* Al4Zn2Au3Pt3 (11-20) (P-3m1): DFT-r2SCAN work function 4.8 eV
* TiTaP2 (R-3m), (0001) surface: DFT-r2SCAN work function 5.4 eV
* Al2RhLi (210) (Fm-3m): DFT-r2SCAN work function 3.9 eV
* ZrHf2CaN4 (10-12) (P63/mmc): DFT-r2SCAN work function 3.2 eV